DFT results

Mg2Au4ZnSn (R-3m)
functional: r²SCAN
hyperbolic spectral bandwidth Δ(ħω): 0.00 eV
average interband ε₂ between 800 and 2500 nm: 54

Sr2LaAg6 (P6/mmm)
functional: r²SCAN
hyperbolic spectral bandwidth Δ(ħω): 0.00 eV
average interband ε₂ between 800 and 2500 nm: 26

Ca5Al4 (C2/m)
functional: r²SCAN
hyperbolic spectral bandwidth Δ(ħω): 0.00 eV
average interband ε₂ between 800 and 2500 nm: 30

tetragonal Ni4RhZn5 (P4/mmm)
functional: r²SCAN
hyperbolic spectral bandwidth Δ(ħω): 0.00 eV
average interband ε₂ between 800 and 2500 nm: 33

AgAu2Bi (P4/mmm)
functional: r²SCAN
hyperbolic spectral bandwidth Δ(ħω): 0.00 eV
average interband ε₂ between 800 and 2500 nm: 40

Mn3ZnC2 (P63/mmc)
functional: r²SCAN
hyperbolic spectral bandwidth Δ(ħω): 0.00 eV
average interband ε₂ between 800 and 2500 nm: 34

tetragonal MgPd5Y4 (P4/mmm)
functional: r²SCAN
hyperbolic spectral bandwidth Δ(ħω): 0.00 eV
average interband ε₂ between 800 and 2500 nm: 23

orthorhombic IrZn3Zr4 (Pmmm)
functional: r²SCAN
hyperbolic spectral bandwidth Δ(ħω): 0.00 eV
average interband ε₂ between 800 and 2500 nm: 37

monoclinic NiSnSr (C2/m)
functional: r²SCAN
hyperbolic spectral bandwidth Δ(ħω): 0.00 eV
average interband ε₂ between 800 and 2500 nm: 26

trigonal GaLaSi2 (P-3m1)
functional: r²SCAN
hyperbolic spectral bandwidth Δ(ħω): 0.01 eV
average interband ε₂ between 800 and 2500 nm: 29

tetragonal Al2Cu2Sc (I4/mmm)
functional: r²SCAN
hyperbolic spectral bandwidth Δ(ħω): 0.00 eV
average interband ε₂ between 800 and 2500 nm: 27

TiNi6Zn5 (P2/m)
functional: r²SCAN
hyperbolic spectral bandwidth Δ(ħω): 0.00 eV
average interband ε₂ between 800 and 2500 nm: 41